{"formula": "otherwise H-terminated Si(001)-(2×1)", "case": "reaction SiH4(g) → SiH3* + H* (dissociative adsorption) at the two atoms of one dimer (bare Ge and bare Ge), periodic surface cell, 2.36 nm²", "xc": "r2SCAN+rVV10", "length of the new Si-Ge bond in the product [Å]": 2.37, "length of the new H-Ge bond in the product [Å]": 1.54}
{"formula": "otherwise Cl-covered Ge(001)-2×1", "case": "reaction SiH2Cl2(g) → SiHCl2* + H* (dissociative adsorption) at the two atoms of one dimer (bare Ge and bare Ge), 2.56 nm² cell", "xc": "r2SCAN+rVV10", "length of the new Si-Ge bond in the product [Å]": 2.39, "length of the new H-Ge bond in the product [Å]": 1.53}